Calculated properties

Crystal, Symmetry, Theory, Remark, E_form [eV/atom]
MnFePt6, I4/mmm, r²SCAN, doubtful: it includes the strain energy of another functional's geometry, -0.40
NiCu3, P4/mmm, LDA, -, 0.01
ScInGaN3, Cm, GGA-PBEsol, -, -0.76
Zr3Ge2SiN8, Pm, LDA, doubtful: it includes the strain energy of another functional's geometry, -1.09
ZrNbSn2S4Se4, P3m1, LAK, doubtful: it includes the strain energy of another functional's geometry, -0.85
AuCuSn2, P-3m1, GGA-PBEsol, -, -0.15
NaAu4Bi2, R-3m, SCAN, doubtful: it includes the strain energy of another functional's geometry, -0.05
RbKCo2F8, Pmmn, PBE+U, -, -2.57